Computed values

[PBE+D3(BJ)] VGeSe₄ (P3̄m1), 1 + 1 superlattice: magnetic moment per atom = 0.2 μB/atom
[PBE] Sb₂FeGaO₆ (R3) (remark: not the ground state): magnetic moment per atom = 0.5 μB/atom